[r2SCAN shifted to the HSE06 gap] SnTa(PO4)3 (space group R3c, No. 161): direct absorption edge (α = 1 μm⁻¹) = 5.67 eV, computed absorption onset relative to the band gap = 0.11 eV, direct absorption edge (α = 10 μm⁻¹) = 5.98 eV, α at 589 nm (direct transitions only) = 0.00 per μm, ideal solar conversion efficiency of a 0.5 micron thick PV cell without phonon-assisted absorption = 0.0 %
[r2SCAN+rVV10] RbTl2CaCl5 (space group Immm, No. 71): ⟨q_Bader⟩(Rb) = 0.90 e, ⟨q_Bader⟩(Tl) = 0.75 e, ⟨q_Bader⟩(Ca) = 1.57 e, ⟨q_Bader⟩(Cl) = -0.79 e
[DFT (r2SCAN)] BaInSn3 (space group Cmcm, No. 63): average atomic basin volume of barium from Bader analysis = 30.6 Å³, average atomic basin volume of indium from Bader analysis = 28.5 Å³, average atomic basin volume of tin from Bader analysis = 33.6 Å³
[r2SCAN+U shifted to the HSE06 gap] CaMg6VO8 (space group P4/mmm, No. 123): direct absorption edge (α = 1 μm⁻¹) = 4.60 eV, computed absorption onset relative to the band gap = 1.69 eV, direct absorption edge (α = 10 μm⁻¹) = 4.68 eV, α at 589 nm (direct transitions only) = 0.00 per μm, ideal solar conversion efficiency of a 0.5 micron thick PV cell without phonon-assisted absorption = 0.1 %
[DFT (r2SCAN)] Rh3SnB (space group R-3m): ⟨q_Bader⟩(Rh) = -0.31 e, ⟨q_Bader⟩(Sn) = 0.75 e, ⟨q_Bader⟩(B) = 0.19 e
[DFT (r2SCAN)] La6PtSn2 (space group P-62m): density of states at the Fermi level = 0.90 per eV per atom
[r2SCAN+rVV10] In2GaBi2 (space group Ibam): resistivity × MFP, worst axis = 16.7 ×10⁻¹⁶ Ω m²
[DFT (r2SCAN)] CaTiN2 (space group Pmmn, No. 59): second-order elastic constant C44 = 82.6 GPa, second-order elastic constant C55 = 48.4 GPa, second-order elastic constant C66 = 123 GPa